Calculated properties

HfTi2TaN4 [P3m1, #156] / PET-MAD-S 1.6 (machine-learned potential) / C44: 162.8 GPa / Poisson's ratio (Voigt–Reuss–Hill average): 0.190